H2Se adsorbed on α-cristobalite SiO2(101) with 2.4 OSiMe3 and 2.4 OH per nm², coverage 0.61 per nm², intact by RPBE-D3//r²SCAN+rVV10 (remark: not checked against measurements; one of several forms of this termination) => adsorbate binding energy Eb (more negative = stronger binding) -0.39 eV
H2 adsorbed on a (111) rhodium surface already carrying 2.5 ethylcyclopentadienyl ligands per square nanometer, slab cell with a surface area of 1.57 nm² by r²SCAN+rVV10//rev-vdW-DF2 (remark: the same calculation in rev-vdW-DF2 missed its lab check on clean surfaces; an adsorbed state may be short-lived; it may split as it lands; the slab's lower magnetic state isn't used) => adsorption energy ΔE_ads (exothermic negative) -0.05 eV
pyridine adsorbed on amorphous Al2O3 with 7.2 OH per nm², 0.90 intact molecules per nm² by RPA+rSE@PBEsol//r²SCAN+rVV10 (remark: not checked against measurements; one small patch, and a learned potential made the glass; the surface is metastable, as it has a lower form) => adsorbate binding energy Eb (more negative = stronger binding) -1.45 eV
SiMe3(NMe2) adsorbed on hydroxylated monoclinic HfO2(-111), with 2.3 terminal OH, 2.3 bridging OH and 2.3 H2O per nm², 0.76 intact molecules per nm² by HSE06-D3//r²SCAN+rVV10 (remark: not checked against measurements) => adsorbate binding energy Eb (more negative = stronger binding) -0.91 eV
RuO4 adsorption complex on fully NH-terminated TiN(111), the NH sitting in the following N layer positions, 1.08 intact molecules per nm² by vdW-DF2 (remark: not checked against measurements; an idealized termination; a bond of the surface opens) => adsorbate binding energy Eb (more negative = stronger binding) -3.02 eV
CH4 adsorbed on Al-terminated RuAl(100) by RPBE//rev-vdW-DF2 (remark: the same calculation in rev-vdW-DF2 missed its lab check) => adsorption energy ΔE_ads (exothermic negative) 0.04 eV
adsorbed RuO4 on 4H-SiC(0001):OH with every surface Si site bearing one OH, 1.02 intact molecules per nm² by rev-vdW-DF2//r²SCAN+rVV10 (remark: not checked against measurements; the gap nearly closes, so it's sensitive to the cell and method; an idealized termination) => adsorbate binding energy Eb (more negative = stronger binding) -0.28 eV
WF6 on the 2×1 reconstructed Ge(100) surface terminated by one H per dimer atom, 0.78 intact molecules per nm² by r²SCAN+rVV10 (remark: not checked against measurements; the gap nearly closes, so it's sensitive to the cell and method) => adsorbate binding energy Eb (more negative = stronger binding) -0.35 eV
C2H4 adsorbed on Si-terminated tetragonal WSi2(112) by optB88-vdW//rev-vdW-DF2 (remark: the same calculation in rev-vdW-DF2 missed its lab check) => adsorption energy ΔE_ads (exothermic negative) -1.36 eV, formation energy relative to CH4(g) and H2(g) 0.95 eV
SiBr3I* on Si-terminated t-MoSi2(112) by r²SCAN+rVV10//rev-vdW-DF2 (remark: the same calculation in rev-vdW-DF2 missed its lab check; an adsorbate has partly split) => adsorption energy ΔE_ads (exothermic negative) -0.86 eV, formation energy w.r.t. HBr(g) + SiH4(g) + HI(g) + H2(g) -3.89 eV
SiCl2F2* on Si-terminated C54-TiSi2(111) by rev-vdW-DF2 (remark: this method missed its lab check) => adsorption energy ΔE_ads (exothermic negative) -0.31 eV, formation energy w.r.t. HF(g) + SiH4(g) + HCl(g) + H2(g) -4.45 eV
Si0.5Ge0.5(100)-(2×1) with Cl-capped dimers (one Cl per dimer atom) and adsorbed SF6, 0.82 intact molecules per nm² by HSE06-D3//r²SCAN+rVV10 (remark: not checked against measurements; one random arrangement of the alloy) => adsorbate binding energy Eb (more negative = stronger binding) -0.16 eV
octafluorocyclobutane adsorbed on bare W(110), 0.88 intact molecules per nm² by vdW-DF2 (remark: the same calculation in r2SCAN+rVV10 missed its lab check) => adsorbate binding energy Eb (more negative = stronger binding) -0.32 eV
CH3NCHC(CH2)OH adsorbate on Ni-terminated δ-Ni2Si(100) (lattice axes b < a < c) by optB88-vdW//rev-vdW-DF2 (remark: the same calculation in rev-vdW-DF2 missed its lab check) => adsorption energy ΔE_ads (exothermic negative) -2.03 eV, formation energy w.r.t. CH4(g) + H2O(g) + NH3(g) + H2(g) 3.71 eV
EtOH adsorbed on GaN(0001), with OH on three in four of the top Ga atoms and H2O on the rest, 0.95 intact molecules per nm² by r²SCAN+rVV10 (remark: not checked against measurements; the slab has an unscreened polarization field; the surface is metastable, as it has a lower form) => adsorbate binding energy Eb (more negative = stronger binding) -0.79 eV
Nb(NMe2)5 adsorbed on bare Cu(111), 0.67 intact molecules per nm² by rev-vdW-DF2 (remark: the same calculation in r2SCAN+rVV10 missed its lab check) => adsorbate binding energy Eb (more negative = stronger binding) -0.95 eV
SiPh(OMe)3 adsorbed on amorphous Si3N4 with 4.3 NH2 and 4.3 NH per nm², 0.43 intact molecules per nm² by r²SCAN+rVV10 (remark: not checked against measurements; one small patch, and a learned potential made the glass; the surface is metastable, as it has a lower form) => adsorbate binding energy Eb (more negative = stronger binding) -1.05 eV
Al(CH3CH(CH2)CH3)2I adsorbed on the Al-terminated Al3Ta(110) surface by rev-vdW-DF2 (remark: this method missed its lab check; some starts fell apart, so it may be short-lived) => adsorption energy ΔE_ads (exothermic negative) -1.70 eV, E_f (vs. Al(s), CH4(g), HI(g), H2(g)) 2.40 eV
pyridine adsorbed on bare bixbyite In2O3(111), coverage 0.56 per nm², intact by RPBE-D3//r²SCAN+rVV10 => adsorbate binding energy Eb (more negative = stronger binding) -1.07 eV
TiCl4 on unpassivated, bare Pd(111), 0.95 intact molecules per nm² by RPA@PBEsol//r²SCAN+rVV10 (remark: not checked against measurements) => adsorbate binding energy Eb (more negative = stronger binding) -1.90 eV
atomic Cl on the bare (110) face of rutile SnO2, coverage of 0.78 nm⁻² by ωB97M-V//r²SCAN+rVV10 (remark: not checked against measurements; depends on the slab's thickness) => adsorbate binding energy Eb (more negative = stronger binding) -1.35 eV, adsorption energy E_ads, with ½ E(Cl2) as the adsorbate reference -0.10 eV
C2H2 adsorbed on Al-terminated θ-CuAl2(001) by rev-vdW-DF2 (remark: this method missed its lab check) => adsorption energy ΔE_ads (exothermic negative) -2.22 eV, formation energy relative to CH4(g) and H2(g) 2.28 eV
PhSH adsorbed on Si(100)-(2×1), with one Cl on each dimer atom, 0.85 intact molecules per nm² by ωB97M-V//r²SCAN+rVV10 (remark: not checked against measurements) => adsorbate binding energy Eb (more negative = stronger binding) -0.42 eV
N2O adsorbed on hydroxylated β-Ga2O3(010), with 5.8 terminal OH and 5.8 bridging OH per nm², coverage 0.73 per nm², intact by rev-vdW-DF2//r²SCAN+rVV10 (remark: not checked against measurements) => adsorbate binding energy Eb (more negative = stronger binding) -0.28 eV
CO on Ru(10-11) by optB88-vdW//rev-vdW-DF2 (remark: the same calculation in rev-vdW-DF2 missed its lab check) => adsorption energy ΔE_ads (exothermic negative) -2.07 eV, reaction energy to form it from the gases CH4, H2O and H2 0.57 eV
HBr on an initially clean (110) surface of GaAs, 0.74 intact molecules per nm² by RPBE-D3//r²SCAN+rVV10 (remark: the same calculation in r2SCAN+rVV10 missed its lab check; at best metastable, as a reacted form is lower in r2SCAN+rVV10) => adsorbate binding energy Eb (more negative = stronger binding) -0.30 eV
NH3 adsorbed on Ir(111) precovered with 7.8 NH per nm², 1.03 nm² cell by r²SCAN+rVV10//rev-vdW-DF2 (remark: the same calculation in rev-vdW-DF2 missed its lab check on clean surfaces) => adsorption energy ΔE_ads (exothermic negative) -0.87 eV, ΔE_ads relative to the clean surface (positive = weaker adsorption) 0.61 eV
H2 on C-precovered Mo(321) (7.2 C/nm²), slab cell with a surface area of 1.11 nm² by r²SCAN+rVV10//rev-vdW-DF2 (remark: the same calculation in rev-vdW-DF2 missed its lab check on clean surfaces; the surface itself rearranges) => adsorption energy ΔE_ads (exothermic negative) -0.60 eV
NH2/θ-TaN(0001) with a full monolayer of NH on the next-layer N positions, 1.12 intact molecules per nm² by rev-vdW-DF2 (remark: not checked against measurements; an idealized termination; at best metastable, as a reacted form is lower in r2SCAN+rVV10; a bond of the surface opens) => adsorbate binding energy Eb (more negative = stronger binding) -1.15 eV
adsorbed InCl3 on clean CoSi2(111) with a Si–Co–Si triple layer as the outermost layer, 0.91 intact molecules per nm² by rev-vdW-DF2 (remark: not checked against measurements; counts from the monomer, though the vapour can be largely dimers; at best metastable, as a reacted form is lower in r2SCAN+rVV10) => adsorbate binding energy Eb (more negative = stronger binding) -2.35 eV
Cr(CO)6 adsorbed on bare NiSi(010), in the setting Pnma, whose b is the shortest axis, coverage 0.89 per nm², intact by vdW-DF2 (remark: not checked against measurements; the thin slab distorts; the surface is metastable, as it has a lower form; at best metastable, as a reacted form is lower in r2SCAN+rVV10) => adsorbate binding energy Eb (more negative = stronger binding) -0.22 eV
SiCl4 adsorbed on bare bixbyite Y2O3(111), coverage 0.52 per nm², intact by RPA@PBEsol//r²SCAN+rVV10 (remark: not checked against measurements; at best metastable, as a reacted form is lower in r2SCAN+rVV10) => adsorbate binding energy Eb (more negative = stronger binding) -0.59 eV